K3CeF8 (Pm-3m, no. 221) by r²SCAN => mean net atomic charge of K from Bader analysis 0.90 e, mean net atomic charge of Ce from Bader analysis 2.67 e, mean net atomic charge of F from Bader analysis -0.67 e
orthorhombic SrCuCmS<sub>3</sub> (Cmcm) by r²SCAN => mean net atomic charge of Sr from Bader analysis 1.56 e, mean net atomic charge of Cu from Bader analysis 0.39 e, mean net Bader charge per curium atom 1.81 e, mean net atomic charge of S from Bader analysis -1.25 e
monoclinic NaLi<sub>3</sub>Th<sub>2</sub>Se<sub>6</sub> (C2/m) by r²SCAN => mean net atomic charge of Na from Bader analysis 0.85 e, mean net atomic charge of Li from Bader analysis 0.91 e, mean net atomic charge of Th from Bader analysis 2.22 e, mean net atomic charge of Se from Bader analysis -1.34 e
RbBa2ReN4 (P21) by r²SCAN => mean net atomic charge of Rb from Bader analysis 0.78 e, mean net atomic charge of Ba from Bader analysis 1.46 e, mean net atomic charge of Re from Bader analysis 2.17 e, mean net atomic charge of N from Bader analysis -1.47 e
stannite Cu<sub>2</sub>BeSnS<sub>4</sub> by r²SCAN => mean net atomic charge of Cu from Bader analysis 0.53 e, mean net atomic charge of Be from Bader analysis 1.67 e, mean net atomic charge of Sn from Bader analysis 1.55 e, mean net atomic charge of S from Bader analysis -1.07 e
monoclinic Ba<sub>2</sub>HIO<sub>6</sub> (Cm) by r²SCAN => mean net atomic charge of Ba from Bader analysis 1.65 e, mean net atomic charge of H from Bader analysis 0.59 e, mean net atomic charge of I from Bader analysis 3.53 e, mean net atomic charge of O from Bader analysis -1.24 e
rhombohedral PtRhTe<sub>2</sub> (R3m) by r2SCAN+rVV10 => mean net atomic charge of Pt from Bader analysis -0.51 e, mean net atomic charge of Rh from Bader analysis -0.16 e, mean net atomic charge of Te from Bader analysis 0.33 e
Mg2Pd2Zn3 (C2/m) by r²SCAN => mean net atomic charge of Mg from Bader analysis 1.57 e, mean net atomic charge of Pd from Bader analysis -1.40 e, mean net atomic charge of Zn from Bader analysis -0.12 e
hexagonal CaRh<sub>3</sub>Sn<sub>2</sub> (P6mm) by r²SCAN => mean net atomic charge of Ca from Bader analysis 1.41 e, mean net atomic charge of Rh from Bader analysis -0.77 e, mean net atomic charge of Sn from Bader analysis 0.46 e
hexagonal Zr<sub>2</sub>Rh<sub>3</sub>Al (P6<sub>3</sub>/mmc) by r²SCAN => mean net atomic charge of Zr from Bader analysis 1.54 e, mean net atomic charge of Rh from Bader analysis -1.61 e, mean net atomic charge of Al from Bader analysis 1.74 e
triclinic C<sub>40</sub>H<sub>24</sub>CuN<sub>6</sub>O<sub>6</sub> (P-1) by r2SCAN+rVV10 => mean net atomic charge of N from Bader analysis -0.60 e, mean net atomic charge of H from Bader analysis 0.11 e, mean net atomic charge of Cu from Bader analysis 1.15 e, mean net atomic charge of C from Bader analysis 0.08 e, mean net atomic charge of O from Bader analysis -0.59 e
monoclinic FeCo<sub>6</sub>Pt (C2/m) by r²SCAN => mean net atomic charge of Fe from Bader analysis 0.27 e, mean net atomic charge of Co from Bader analysis 0.11 e, mean net atomic charge of Pt from Bader analysis -0.93 e
hexagonal ZrMn<sub>3</sub>B<sub>2</sub> (P6/mmm) by r²SCAN => mean net atomic charge of Zr from Bader analysis 1.57 e, mean net atomic charge of Mn from Bader analysis 0.17 e, mean net atomic charge of B from Bader analysis -1.04 e
tetragonal NaBiWMoO<sub>8</sub> (I-4) by r²SCAN => mean net atomic charge of Na from Bader analysis 0.90 e, mean net atomic charge of Bi from Bader analysis 2.16 e, mean net atomic charge of W from Bader analysis 2.99 e, mean net atomic charge of Mo from Bader analysis 2.75 e, mean net atomic charge of O from Bader analysis -1.10 e
monoclinic Y<sub>4</sub>GeSbSe<sub>2</sub> (P2/m) by r2SCAN+rVV10 => mean net atomic charge of Y from Bader analysis 1.74 e, mean net atomic charge of Ge from Bader analysis -2.12 e, mean net atomic charge of Sb from Bader analysis -1.80 e, mean net atomic charge of Se from Bader analysis -1.53 e
trigonal TaNbRu (P3m1) by r²SCAN => mean net atomic charge of Ta from Bader analysis 0.87 e, mean net atomic charge of Nb from Bader analysis 0.48 e, mean net atomic charge of Ru from Bader analysis -1.35 e